Computed values

With transition-state theory on optB88-vdW//r2SCAN+rVV10, we obtain for the reaction [C6H5N]H* + Y(MeCp)3 → [C6H5N]Y(MeCp)2* + MeCpH (Y(MeCp)3 = tris(methylcyclopentadienyl)yttrium) at a full inhibitor layer of aniline (bound by aniline + OH* → C6H6N* + H2O; 4.2 per nm²), less one molecule per cell, on amorphous HfO2 surface bearing 6.7 OH groups per nm² (1.19 nm² cell, gas at 10 Pa) (remark: not checked against measurements; an unconfirmed saddle; one patch of a glass that a learned potential made; with estimated vibrations) a Arrhenius activation energy of the reaction from the adsorbed state (250 °C) of 2.10 eV, a log10 of the rate constant of the reaction from the adsorbed state in s⁻¹ (250 °C) of -9.1, a log10 of the reverse rate constant in s⁻¹ (250 °C) of 4.2 and a log10 of the reaction probability per collision (250 °C) of -16.6. With r2SCAN+rVV10, we obtain for the reaction O-[C6H15Si]* + Ru(EtCp)2 → O-Ru(EtCp)* + [C6H15Si]EtCp (Ru(EtCp)2 = bis(ethylcyclopentadienyl)ruthenium) at a full inhibitor layer of (tert-butyl)(dimethylamino)dimethylsilane (bound by SiMe2(tBu)(NMe2) + H* → SiC6H15* + C2H7N; 2.1 per nm²) on amorphous SiO2 surface bearing 4.1 OH groups per nm² (1.45 nm² cell) (remark: not checked against measurements; from a constrained structure, not a true saddle; one patch of a glass that a learned potential made; the slab has a lower form) a transition-state energy (relative to the separated reactants) of 5.31 eV and an activation barrier (from the adsorbed state) of 6.12 eV. Calculations on the reaction Mo(CO)6 → Mo(CO)5* + CO* at a full inhibitor layer of benzenethiol (bound by PhSH → C6H5S* + ½ H2; 2.8 per nm²), less one molecule per cell, on clean TiN(100) surface (1.78 nm² cell) with r2SCAN+rVV10 (remark: the inhibitors move aside, over an unknown barrier) yield a Bader charge of the reacting Ti atom at the transition state of 1.85 e, a Bader charge of the reacting Mo atom at the transition state of 1.47 e and a Bader charge of the reacting C atom at the transition state of 0.63 e. Calculations on the reaction C4H11O3Si* + H2O → Si(nBu)(OH)3 + OH* at a full inhibitor layer of butyltrihydroxysilane (bound by Si(nBu)(OH)3 → SiC4H11O3* + ½ H2; 5.1 per nm²) on Ru(0001) (clean surface) (1.57 nm² cell, gas at 10 Pa) with transition-state theory on optB88-vdW//r2SCAN+rVV10 (remark: r2SCAN+rVV10 missed its lab check on layers' densities and losses; a lower path may exist; an upper limit) yield a log10 of the net rate per site in s⁻¹, ignoring competing reactions (150 °C) of -6.2, a log10 of the net rate per site in s⁻¹, ignoring competing reactions (250 °C) of -4.9, a log10 of the net rate per site in s⁻¹, ignoring competing reactions (350 °C) of -4.0 and a log10 of the net rate per site in s⁻¹, ignoring competing reactions (450 °C) of -3.3.